r²SCAN gives a Ga atom (bonded to 4 O; 3.26 Å from the defect) at an O vacancy (charge +2; the missing O was bonded to 2 In, 1 Ga and 1 Zn; nearest metals Zn at 2.0 Å, In at 2.4 Å, Ga at 2.6 Å, In at 2.8 Å and Zn at 3.2 Å) in InGaZnO4 (amorphous, quench rate = 3 K/ps) (remark: such values missed their lab check; a learned potential made the glass) a quadrupole coupling C_Q of ⁷¹Ga of 9.3 MHz and a field-gradient asymmetry η of 0.46.